Calculated properties

Q: What does r2SCAN+rVV10 give for a-Al2O3-Nb2O5-HfO2 (molar ratio 34.6:22.8:42.5) (remark: a learned potential made the glass; this method failed its lab check; its conductivities tend to be low)?
A: The Allen-Feldman thermal conductivity at 600 K is 1.07 W/mK.

Task: estimate the r2SCAN+rVV10 result for a-Ta2O5-Al2O3-TiO2 (molar ratio 30.2:28.6:41.3) (remark: a learned potential made the glass).
Answer: mass density (ρ) 5.46 g/cm^3

Task: estimate the r2SCAN+rVV10 result for a-ZrO2-SiO2-Y2O3 (molar ratio 64.2:30.5:5.3) (remark: a learned potential made the glass).
Answer: mass density (ρ) 4.501 g/cm^3, modulus of elasticity 110.614 GPa, ⟨CN_cation⟩ 5.655, average distance between bonded atoms 2.046 Å and energy of formation ΔE_f -3.458 eV/atom

Task: estimate the r²SCAN result for arsenic on the tellurium site in a-O66.67Te33.33 (mean over sites, Fermi level at the valence band's top, against black As and trigonal Te) (remark: the same calculation in HSE06 failed its lab check; a learned potential made the glass).
Answer: ΔH_f of the defect, charge state +1 -1.40 eV, ΔH_f of the defect, charge state 0 0.46 eV and ΔH_f of the defect, charge state -1 0.85 eV